First-principles data

With MACE-MPA-0 (machine-learned potential), we obtain for RbIBr2 [No. 194] (remark: without LO-TO splitting) a maximum zone-center phonon frequency (no LO-TO splitting) of 223 cm^-1.
Calculations on Ga3Sb2N [Cmc21] with r2SCAN yield a theoretical density of 6.058 g/cm3, an avg. NN distance rNN of 2.205 Å, a cell parameter a of 11.88 Å, a b lattice parameter of 6.745 Å, a c of 6.389 Å and a N–neighbour distance averaged over the 4 closest atoms of 2.006 Å.